When Al5As3InP3 (space group Pm, No. 6) is calculated with GFN1-xTB (tight binding), the energy of mixing from In2PAs and Al2PAs in the Pm structure is -118.7 meV/atom.